First-principles data

According to DFT (r2SCAN), AlAs (F-43m) with Ge replacing 1.56% of the Al atoms (3.4×10²⁰ cm⁻³) (periodically doped with neutral impurities, r2SCAN cell parameters from before doping, excluding SOC) (remark: not checked against measurements) has a band velocity relative to the undoped band's (corrected for the array's band folding, conduction band, at the level that one electron per dopant would reach) of 0.99, a spectral weight kept by the unfolded band (conduction band, at the level that one electron per dopant would reach) of 87 %, a share of the band on Ge (conduction band, at the level that one electron per dopant would reach) of 6.7 % and a share of the band on the replaced atom before doping (conduction band, at the level that one electron per dopant would reach) of 0.9 %.

According to LAK on r2SCAN geometries, GaAs (F-43m) with B replacing 1.56% of the Ga atoms (3.4×10²⁰ cm⁻³) (periodically doped with neutral impurities, r2SCAN cell parameters from before doping, excluding SOC) (remark: not checked against measurements) has a band velocity relative to the undoped band's (corrected for the array's band folding, conduction band, at the level that one electron per dopant would reach) of 0.98, a spectral weight kept by the unfolded band (conduction band, at the level that one electron per dopant would reach) of 97 %, a share of the band on B (conduction band, at the level that one electron per dopant would reach) of 3.6 % and a share of the band on the replaced atom before doping (conduction band, at the level that one electron per dopant would reach) of 0.9 %.

According to DFT (r2SCAN), H-substituted ZnO (P63mc, O-site dopant fraction 1.39%, dopant density 5.9×10²⁰ cm⁻³) (periodically doped with neutral impurities, r2SCAN cell parameters from before doping, excluding SOC) (remark: not checked against measurements) has a band velocity relative to the undoped band's (corrected for the array's band folding, at the Fermi surface) of 0.93, a spectral weight kept by the unfolded band (at the Fermi surface) of 93 %, a share of the band on H (at the Fermi surface) of 0.5 % and a share of the band on the replaced atom before doping (at the Fermi surface) of 0.8 %.

According to LAK on r2SCAN+rVV10 geometries, hexagonal 2H-MoTe2 (P63/mmc) with Mo sites 2% occupied by Ta (2.6×10²⁰ dopants/cm³) (bulk layered structure, periodically repeated neutral impurities, r2SCAN+rVV10 lattice of the pure host, spin-orbit coupling not included) (remark: not checked against measurements) has a band velocity relative to the undoped band's (corrected for the array's band folding, at the Fermi surface) of 0.94, a spectral weight kept by the unfolded band (at the Fermi surface) of 73 %, a share of the band on Ta (at the Fermi surface) of 3.8 % and a share of the band on the replaced atom before doping (at the Fermi surface) of 1.4 %.

At the DFT (r2SCAN) level, BAs (F-43m) with O replacing 1.56% of the As atoms (5.7×10²⁰ cm⁻³) (ordered uncharged dopants of point symmetry mm2, r2SCAN-optimized lattice of the undoped material, spin-orbit effects ignored) (remark: not checked against measurements; another form is close in energy, and other methods may prefer it) shows a band velocity relative to the undoped band's (corrected for the array's band folding, conduction band, at the level that one electron per dopant would reach) of 0.91, a spectral weight kept by the unfolded band (conduction band, at the level that one electron per dopant would reach) of 74 %, a share of the band on O (conduction band, at the level that one electron per dopant would reach) of 0.6 % and a share of the band on the replaced atom before doping (conduction band, at the level that one electron per dopant would reach) of 0.9 %.

At the LAK on r2SCAN geometries level, In2O3 (Ia-3) with Ti on 1.56% of the In sites (4.8×10²⁰ cm⁻³) (periodic array of neutral dopants, site beside 6 O, at the undoped r2SCAN lattice, site symmetry 2, no spin-orbit coupling) (remark: not checked against measurements; another form is close in energy, and other methods may prefer it) shows a band velocity relative to the undoped band's (corrected for the array's band folding, at the Fermi surface) of 0.97, a spectral weight kept by the unfolded band (at the Fermi surface) of 97 %, a share of the band on Ti (at the Fermi surface) of 0.9 % and a share of the band on the replaced atom before doping (at the Fermi surface) of 0.9 %.

At the LAK on r2SCAN geometries level, bulk BP (F-43m) in which C substitutes for 3.12% of the P (N_C = 1.3×10²¹ cm⁻³) (periodically doped with neutral impurities, r2SCAN cell parameters from before doping, excluding SOC) (remark: not checked against measurements) shows a band velocity relative to the undoped band's (corrected for the array's band folding, at the Fermi surface) of 0.99, a spectral weight kept by the unfolded band (at the Fermi surface) of 98 %, a share of the band on C (at the Fermi surface) of 2.4 % and a share of the band on the replaced atom before doping (at the Fermi surface) of 1.8 %.

At the DFT (r2SCAN) level, CdTe (F-43m) with As replacing 6.25% of the Te atoms (9.0×10²⁰ cm⁻³) (periodic doping, neutral charge state, lattice vectors held at pristine r2SCAN+rVV10 values, SOC off) (remark: not checked against measurements) shows a band velocity relative to the undoped band's (corrected for the array's band folding, at the Fermi surface) of 1.01, a spectral weight kept by the unfolded band (at the Fermi surface) of 81 %, a share of the band on As (at the Fermi surface) of 11 % and a share of the band on the replaced atom before doping (at the Fermi surface) of 5.2 %.

According to TASK on r2SCAN+rVV10 geometries, hexagonal 2H-WSe2 (P63/mmc) with Se sites 2.08% occupied by P (6.7×10²⁰ dopants/cm³) (bulk layered structure, periodically repeated neutral impurities, r2SCAN+rVV10 lattice of the pure host, spin-orbit coupling not included) (remark: not checked against measurements) has a band velocity relative to the undoped band's (corrected for the array's band folding, at the Fermi surface) of 0.95, a spectral weight kept by the unfolded band (at the Fermi surface) of 75 %, a share of the band on P (at the Fermi surface) of 6.1 % and a share of the band on the replaced atom before doping (at the Fermi surface) of 0.5 %.

According to TASK on r2SCAN geometries, CdTe (F-43m) with I on 6.25% of the Te sites (9.0×10²⁰ cm⁻³) (periodic array of neutral dopants, at the undoped r2SCAN+rVV10 lattice, no spin-orbit coupling) (remark: not checked against measurements) has a band velocity relative to the undoped band's (corrected for the array's band folding, at the Fermi surface) of 0.99, a spectral weight kept by the unfolded band (at the Fermi surface) of 96 %, a share of the band on I (at the Fermi surface) of 2.5 % and a share of the band on the replaced atom before doping (at the Fermi surface) of 2.7 %.

According to LAK on r2SCAN+rVV10 geometries, hexagonal 2H-WSe2 (P63/mmc) with Se sites 1% occupied by Sb (3.2×10²⁰ dopants/cm³) (bulk layered structure, periodically repeated neutral impurities, r2SCAN+rVV10 lattice of the pure host, spin-orbit coupling not included) (remark: not checked against measurements) has a band velocity relative to the undoped band's (corrected for the array's band folding, at the Fermi surface) of 0.94, a spectral weight kept by the unfolded band (at the Fermi surface) of 87 %, a share of the band on Sb (at the Fermi surface) of 3.9 % and a share of the band on the replaced atom before doping (at the Fermi surface) of 0.3 %.

At the DFT (r2SCAN) level, cubic BN (F-43m) with Sn at 3.12% of the B positions and a dopant density of 2.7 × 10²¹ /cm³ (periodically doped with neutral impurities, r2SCAN cell parameters from before doping, excluding SOC) (remark: not checked against measurements) shows a band velocity relative to the undoped band's (corrected for the array's band folding, at the Fermi surface) of 0.91, a spectral weight kept by the unfolded band (at the Fermi surface) of 88 %, a share of the band on Sn (at the Fermi surface) of 9.8 % and a share of the band on the replaced atom before doping (at the Fermi surface) of 1.9 %.

At the LAK on r2SCAN geometries level, As-substituted GaN (P63mc, N-site dopant fraction 1.39%, dopant density 6.1×10²⁰ cm⁻³) (periodically doped with neutral impurities, r2SCAN cell parameters from before doping, excluding SOC) (remark: not checked against measurements) shows a band velocity relative to the undoped band's (corrected for the array's band folding, conduction band, at the level that one electron per dopant would reach) of 1, a spectral weight kept by the unfolded band (conduction band, at the level that one electron per dopant would reach) of 97 %, a share of the band on As (conduction band, at the level that one electron per dopant would reach) of 0.5 % and a share of the band on the replaced atom before doping (conduction band, at the level that one electron per dopant would reach) of 0.9 %.

According to DFT (r2SCAN), cubic BN (F-43m) with Si at 6.25% of the B positions and a dopant density of 5.3 × 10²¹ /cm³ (periodically doped with neutral impurities, r2SCAN cell parameters from before doping, excluding SOC) (remark: not checked against measurements) has a band velocity relative to the undoped band's (corrected for the array's band folding, at the Fermi surface) of 1.03, a spectral weight kept by the unfolded band (at the Fermi surface) of 95 %, a share of the band on Si (at the Fermi surface) of 13 % and a share of the band on the replaced atom before doping (at the Fermi surface) of 4.1 %.

According to TASK on r2SCAN geometries, InAlP2 (P-4m2) with Zn on 12.5% of the In sites (1.4×10²¹ cm⁻³) (ordered alloy, periodic array of neutral dopants, at the undoped r2SCAN lattice, no spin-orbit coupling) (remark: not checked against measurements) has a band velocity relative to the undoped band's (corrected for the array's band folding, at the Fermi surface) of 0.99, a spectral weight kept by the unfolded band (at the Fermi surface) of 88 %, a share of the band on Zn (at the Fermi surface) of 5.4 % and a share of the band on the replaced atom before doping (at the Fermi surface) of 2.1 %.

According to DFT (r2SCAN), InSb (F-43m) with P on 3.12% of the Sb sites (4.5×10²⁰ cm⁻³) (periodic array of neutral dopants, at the undoped r2SCAN+rVV10 lattice, no spin-orbit coupling) (remark: not checked against measurements) has a band velocity relative to the undoped band's (corrected for the array's band folding, conduction band, at the level that one electron per dopant would reach) of 0.98, a spectral weight kept by the unfolded band (conduction band, at the level that one electron per dopant would reach) of 98 %, a share of the band on P (conduction band, at the level that one electron per dopant would reach) of 2.5 % and a share of the band on the replaced atom before doping (conduction band, at the level that one electron per dopant would reach) of 1.4 %.